{"compound": "Sn2Ge3SeTe4", "space_group": "R3m", "system": "-1.6% biaxial strain in the (11-20) plane", "method": "rVV10", "E_strain [meV/atom]": 3.539, "mean in-plane stress (negative in compression) [GPa]": -1.218}
{"compound": "LaPt4Al3", "space_group": "#166", "system": "biaxially strained by +2.25% in the (11-20) plane", "method": "PET-OMat-S (machine-learned potential)", "E_strain [meV/atom]": 10.08, "mean in-plane stress (negative in compression) [GPa]": 3.813}
{"compound": "MgInBr2Cl", "space_group": "P4/mmm", "system": "+3% uniaxial strain along [110]", "method": "LDA", "E_strain [meV/atom]": 2.743, "uniaxial stress (+ tensile, − compressive) [GPa]": 1.183}
{"compound": "CdZnSeTe", "space_group": "#156", "system": "biaxially strained by -4.5% in the (0001) plane", "method": "PET-MAD-S 1.6 (machine-learned potential)", "E_strain [meV/atom]": 32.91, "mean in-plane stress (negative in compression) [GPa]": -4.309}
{"compound": "RbKPdBr4", "space_group": "Pmmm", "system": "+3.38% shear strain between [001] and [100]", "method": "r²SCAN", "E_strain [meV/atom]": 0.856, "shear stress component [GPa]": 0.227}
{"compound": "GaAlP2", "space_group": "#115", "system": "biaxially strained by +0.5% in the (001) plane", "method": "TPSS", "E_strain [meV/atom]": 0.407, "mean in-plane stress (negative in compression) [GPa]": 0.642}
{"compound": "CsRb2InBr3Cl", "space_group": "Pm", "system": "-0.8% biaxial strain in the (001) plane", "method": "SevenNet-l3i5 (machine-learned potential)", "E_strain [meV/atom]": 0.147, "mean in-plane stress (negative in compression) [GPa]": -0.076}
{"compound": "cubic VFeSb", "system": "uniaxial strain ε = +0.5% along [001]", "method": "r²SCAN", "E_strain [meV/atom]": 0.308, "uniaxial stress (+ tensile, − compressive) [GPa]": 1.274}